* intermetallic FeAl6 (space group Cmcm), zirconium-on-aluminum substitution (Zr_Al) (site 2 of 3), 1 in 24: vdW-DF-C09 density of states within about 0.4 eV of the Fermi energy 0.365 states/eV per atom
* Ta2Pt3S2Se8 (space group P-1): HSE06+D3(BJ) density of states within about 0.4 eV of the Fermi energy 0.221 states/eV per atom
* Ta5B2Ge (space group Fmmm), Nb substituting for Ta (4-fold site), 1 in 20: HISS density of states within about 0.4 eV of the Fermi energy 0.232 states/eV per atom
* platinum telluride Pt2Te3 (space group C2/m), zinc-on-platinum substitution (Zn_Pt) (next to 6 Te), 1 in 12: hybrid DFT (HSE06) density of states within about 0.4 eV of the Fermi energy 0.306 states/eV per atom
* intermetallic Mo3Zn (space group Pm-3n), neutral oxygen interstitial (O_i), 32-atom cell: hybrid DFT (HSE06) density of states within about 0.4 eV of the Fermi energy 0.464 states/eV per atom
* lanthanum ruthenium iron silicide La2RuFeSi4 (space group Amm2), neutral ruthenium antisite on the iron site (Ru_Fe), 32-atom cell: OFR2 density of states within about 0.4 eV of the Fermi energy 0.543 states/eV per atom
* In3N2As (space group Cm), neutral missing indium atom (V_In) (site 6 of 6), 36-atom cell: DFT (PBEsol) density of states within about 0.4 eV of the Fermi energy 0.132 states/eV per atom
* hafnium niobium nitride HfNb4N5 (space group I4/m), oxygen-on-nitrogen substitution (O_N) (next to 2 Hf and 4 Nb), 1 in 20: DFT (r2SCAN) density of states within about 0.4 eV of the Fermi energy 0.312 states/eV per atom
* scandium platinum silicide ScPt2Si2 (space group P4/nmm), tantalum-on-scandium substitution (Ta_Sc), 1 in 8: HSEsol density of states within about 0.4 eV of the Fermi energy 0.293 states/eV per atom
* Pt2Co2SiGe (space group P4mm), Ni substituting for Co, 6.25% Ni: DFT (r2SCAN) density of states within about 0.4 eV of the Fermi energy 0.503 states/eV per atom, spin polarization near E_F -50.32 %, net magnetic moment of the simulation cell (spin only) 11.89 μB, maximum spin magnetic moment on a single atom 1.399 μB
* Rb2NaMgF6 (space group Fm-3m): SCAN density of states within about 0.4 eV of the Fermi energy 1.425 states/eV per atom
* Hf3W3C4Si2 (space group P3m1): DFT (PBEsol) density of states within about 0.4 eV of the Fermi energy 0.420 states/eV per atom, Voigt–Reuss–Hill shear modulus 115.2 GPa, Young's modulus (Voigt–Reuss–Hill average) 297.6 GPa, elastic stiffness constant C11 339.9 GPa, elastic stiffness constant C12 162.7 GPa, elastic stiffness constant C13 196.9 GPa
* intermetallic CaNbIr2Zn (space group F222): hybrid DFT (HSE06) density of states within about 0.4 eV of the Fermi energy 0.383 states/eV per atom
* Pt8Ag (space group I4/mmm), neutral Pt vacancy (next to 10 Pt), 27-atom cell: hybrid DFT (HSE06) density of states within about 0.4 eV of the Fermi energy 0.803 states/eV per atom
* intermetallic PtAgCu2Al6 (space group Cm): rev-vdW-DF2 density of states within about 0.4 eV of the Fermi energy 0.267 states/eV per atom
* intermetallic Hf2Zr2Co2In5 (space group P2/m), neutral cobalt antisite on the indium site (Co_In) (next to 1 Co, 4 Hf, 5 In and 2 Zr), 33-atom cell: hybrid DFT (HSE06) (remark: doubtful: the cells may be in different spin or electronic states, so their differences needn't come from the stated change) density of states within about 0.4 eV of the Fermi energy 0.382 states/eV per atom
* YCu4Ga8 (space group C2/m), Au substituting for Cu, 1 in 8: hybrid DFT (HSE06) density of states within about 0.4 eV of the Fermi energy 0.243 states/eV per atom
* titanium cobalt palladium arsenide Ti3Co2Pd2As4 (space group Pm), neutral missing cobalt atom (V_Co) (11-fold site), 33-atom cell: DFT (r2SCAN) density of states within about 0.4 eV of the Fermi energy 0.557 states/eV per atom
* hafnium vanadium nitride Hf2VN3 (space group P-3m1), tantalum-on-vanadium substitution (Ta_V), 1 in 4: HSE12s (remark: doubtful) density of states within about 0.4 eV of the Fermi energy 0.292 states/eV per atom
* L10 CoPt (space group P4/mmm), Ir substituting for Pt, 12.5% Ir: DFT (PBEsol) density of states within about 0.4 eV of the Fermi energy 1.252 states/eV per atom, spin polarization near E_F -39.67 %, net magnetic moment of the simulation cell (spin only) 17.9 μB, maximum spin magnetic moment on a single atom 1.851 μB
* zirconium tantalum niobium telluride Zr2TaNbTe8 (space group P-3m1): TASK density of states within about 0.4 eV of the Fermi energy 0.405 states/eV per atom
* Ti4CP2N (space group P-3m1), sulfur-on-phosphorus substitution (S_P), 1 in 8: r2SCAN+SOC density of states within about 0.4 eV of the Fermi energy 0.375 states/eV per atom
* intermetallic NiCu5Al2 (space group P4/mmm): WC density of states within about 0.4 eV of the Fermi energy 0.374 states/eV per atom
* intermetallic BaCa2Au2 (space group Cmc21): BLYP density of states within about 0.4 eV of the Fermi energy 0.689 states/eV per atom
* intermetallic Ti2Ga (space group I4/mmm), neutral gallium antisite on the titanium site (Ga_Ti), 27-atom cell: DFT (PBEsol) density of states within about 0.4 eV of the Fermi energy 0.846 states/eV per atom
* intermetallic Sr2Au5Al5 (space group Pmmm), gallium-on-aluminum substitution (Ga_Al) (next to 3 Al and 5 Au), 1 in 10: hybrid DFT (HSE06) density of states within about 0.4 eV of the Fermi energy 0.316 states/eV per atom
* intermetallic Pd2Sn (space group Pnma), tungsten-on-tin substitution (W_Sn), 1 in 8: MS-B86bl density of states within about 0.4 eV of the Fermi energy 0.474 states/eV per atom
* intermetallic SrRuIrGa2 (space group I-4m2): r2SCAN+SOC density of states within about 0.4 eV of the Fermi energy 0.732 states/eV per atom
* intermetallic Ag2CuSn (space group Pmmn): DFT (r2SCAN) density of states within about 0.4 eV of the Fermi energy 0.264 states/eV per atom
* calcium platinum silicide CaPt3Si (space group I4mm), neutral missing silicon atom (V_Si), 25-atom cell: DFT (PBEsol) density of states within about 0.4 eV of the Fermi energy 0.330 states/eV per atom
* V6PdSb (space group Pm-3), Pt substituting for Pd, 1 in 4: DFT (PBEsol) density of states within about 0.4 eV of the Fermi energy 1.321 states/eV per atom, spin polarization near E_F 0.03 %, maximum spin magnetic moment on a single atom 0.060 μB
* molybdenum mononitride (space group P63/mmc): r2SCAN+SOC density of states within about 0.4 eV of the Fermi energy 0.400 states/eV per atom